{"compound": "otherwise hydrogen-terminated Si(001) 2x1 surface", "system": "reaction SiH2Cl2(g) → SiH2Cl* + Cl* (dissociative adsorption) at neighbouring atoms of two dimers in one row (bare Si and bare Si), 2.36 nm² surface cell", "method": "RPBE//r2SCAN+rVV10", "remark": "r2SCAN+rVV10 missed its lab check on barriers", "activation energy from the adsorbed state [eV]": 0.25, "apparent barrier referenced to separated reactants [eV]": 0.50, "activation energy for the back reaction [eV]": 2.31, "energetic span δE, max(Ej − Ei) with state j after state i [eV]": 0.50}
{"compound": "Cl-covered Si(001)-2×1", "system": "reaction Si2H6(g) + Cl* → SiH3* + SiH3Cl(g) (exchange with a surface group; the two bonds swap partners) at a surface Ge atom next to Si, 2.36 nm² cell", "method": "HSE06-D3(BJ)//r2SCAN+rVV10", "remark": "not checked against measurements", "activation energy from the adsorbed state [eV]": 2.12, "apparent barrier referenced to separated reactants [eV]": 1.81, "reverse barrier from the adsorbed products [eV]": 2.48}
{"compound": "α-cristobalite SiO2(101) terminated by 4.9 non-geminal single silanol groups per nm²", "system": "reaction O-SiMe2(NMe2)* + N2O → O-SiMe(NMe2)(OMe)* + N2 (oxidant's insertion; following O-H* + SiMe2(NMe2)2 → O-SiMe2(NMe2)* + HNMe2; the grafted Si is bonded to one O of the surface), 1.63 nm² surface cell", "method": "HSE06-D3(BJ)//r2SCAN+rVV10", "remark": "not checked against measurements", "activation energy from the adsorbed state [eV]": 2.94, "apparent barrier referenced to separated reactants [eV]": 2.66, "reverse barrier from the adsorbed products [eV]": 5.83, "overall barrier height, largest energy difference between any state and a later, higher one, counting desorption [eV]": 2.94}
{"compound": "clean strained Si(001)-(2×1), ε∥ = +1.5%", "system": "reaction C (adatom) + Si (top layer) → C (top layer) + Si (adatom) (an adatom's exchange into the top layer), 2.44 nm² surface cell", "method": "HSE06-D3(BJ)//r2SCAN+rVV10", "remark": "not checked against measurements; a bare dimer is flat rather than buckled in some state; on this stretched face a flat dimer may be lower", "E_act, measured from the start of the reaction coordinate [eV]": 0.91, "activation energy for the back reaction [eV]": 1.43, "energetic span δE, max(Ej − Ei) with state j after state i [eV]": 0.91}
{"compound": "clean silicon (001) 2×1 surface with one arsenic atom just beneath the site", "system": "reaction GeH4(g) → GeH3* + H* (dissociative adsorption) at the two atoms of one dimer (bare Si and bare Si), 2.36 nm² surface cell", "method": "r2SCAN+rVV10", "remark": "this method missed its lab check on barriers", "activation energy from the adsorbed state [eV]": 0.42, "apparent barrier referenced to separated reactants [eV]": -0.01, "activation energy for the back reaction [eV]": 2.21, "energetic span δE, max(Ej − Ei) with state j after state i [eV]": 0.42}
{"compound": "chlorinated rutile TiO2(110), with 2.6 terminal Cl and 2.6 bridging Cl per nm²", "system": "etch step *TiCl2 + *O + HF(g) + HF(g) → *TiCl2-F + *O-H + HF(g) (HF splitting its H-F bond over TiCl2 and O, with a second HF as the proton's relay), at a site where one Ti atom starts bonded to O at 1.83, O at 1.84, O at 1.96, O at 2.01, Cl at 2.47, Cl at 2.50 Å, 1.15 nm² cell", "method": "ωB97M-V//r2SCAN+rVV10", "remark": "not checked against measurements; a barrierless path may exist; a higher saddle may lie on the way; includes the strain of a crowded layer; sensitive to the slab's thickness; the barrier may be largely the molecule's release from another site; the saddle covers only a later part of the step", "activation energy from the adsorbed state [eV]": 1.68, "energy of the TS referenced to the separated reactants [eV]": -0.10}
{"compound": "clean (110) facet of W", "system": "reaction C4H10N* → C4H9N + H* at a full inhibitor layer of butylamine (bound by BuNH2 → C4H10N* + ½ H2; 6.1 per nm²), 1.48 nm² supercell", "method": "r2SCAN+rVV10", "remark": "this method missed its lab check on layers' densities and losses", "Ea [eV]": 0.97, "ΔEr (products adsorbed on the surface) [eV]": 0.34, "ΔE_rxn to the separated products [eV]": 1.78, "by-product desorption energy [eV]": 1.45}
{"compound": "bare Mo(110) facet", "system": "reaction AlMe2* → AlMe* + Me* (further dissociation; following AlMe3 → AlMe2* + Me*; the grafted Al is bonded to three Mo of the surface), 1.12 nm² surface cell", "method": "r2SCAN+rVV10", "remark": "not checked against measurements", "Ea [eV]": 0.02, "activation energy for the back reaction [eV]": 0.31}
{"compound": "otherwise H-covered Ge(110)", "system": "reaction GeH3CH3(g) → GeH2CH3* + H* (dissociative adsorption) at two bonded surface atoms (bare Ge and bare Ge), 1.36 nm² cell", "method": "RPBE//r2SCAN+rVV10", "remark": "r2SCAN+rVV10 missed its lab check on barriers", "activation energy from the adsorbed state [eV]": 0.82, "apparent barrier referenced to separated reactants [eV]": 0.99, "activation energy for the back reaction [eV]": 1.77, "energetic span δE, max(Ej − Ei) with state j after state i [eV]": 0.99}
{"compound": "amorphous-phase HfO2, θ(F) = 6.7 nm⁻²", "system": "ligand transfer F* + AlCl(CH3)2 → Cl* + AlF(CH3)2, which hands Cl to a top Hf atom (originally bonded to 5 F and 1 O), 1.19 nm² surface cell", "method": "RPBE//r2SCAN+rVV10", "remark": "r2SCAN+rVV10 missed its lab check on barriers; a higher saddle may lie on the way; a lower path may exist; one patch of a glass that a learned potential made; the barrier may be largely the molecule's release from another site; the surface is metastable, as it has a lower form", "activation energy from the adsorbed state [eV]": 0.90, "energy of the TS referenced to the separated reactants [eV]": 0.26, "reverse barrier from the adsorbed products [eV]": 1.13, "maximum energy climb along the path through desorption, from any state to a later one [eV]": 0.96}
{"compound": "β-Si3N4(0001) with 6.0 NH2 and 6.0 NH per nm²", "system": "etch step (*N)2(*NH)SiBr + HF(g) + H2O(g) → (*N)2(*NH)SiF + HBr(g) + H2O(g) (HF replacing Br, with H2O as the proton's relay), 1.50 nm² cell", "method": "HSE06-D3(BJ)//r2SCAN+rVV10 with a CCSD(T) cluster correction", "remark": "r2SCAN+rVV10 missed its lab check on barriers; a higher saddle may lie on the way; the saddle covers only part of the step", "activation energy from the adsorbed state [eV]": 1.81, "ΔE‡ measured from the separated reactants [eV]": 0.76, "reverse barrier from the adsorbed products [eV]": 1.92}
{"compound": "a-Al2O3 slab with 7.2 surface OH per nm²", "system": "reaction C3H9OSi* + H2O → C3H10OSi + OH* at a full inhibitor layer of (dimethylamino)trimethylsilane (bound by SiMe3(NMe2) + H* → SiC3H9* + C2H7N; 2.7 per nm²), 1.11 nm² supercell", "method": "r2SCAN+rVV10", "remark": "this method missed its lab check on layers' densities and losses; a higher saddle may lie on the way; one patch of a glass that a learned potential made; other bonds change too; the slab has a lower form", "activation barrier from the adsorbed state [eV]": 1.30, "transition-state energy referenced to the reactants at infinite separation [eV]": 0.39}